Si(OH)3–AsH2 in aqueous solution (dash indicates the target bond, before onset of attack) was studied in ωB97M-V/SMD//B3LYP-D4, where its Wiberg bond index of the Si–As bond to the leaving group equals 0.91, its intrinsic atomic orbital partial charge on the central silicon atom equals 1.63 e, its charge of the departing As atom in the intrinsic atomic orbital basis equals -0.13 e, its HOMO level equals -9.223 eV and its LUMO energy level (E_LUMO, potentially a diffuse state) equals 0.701 eV.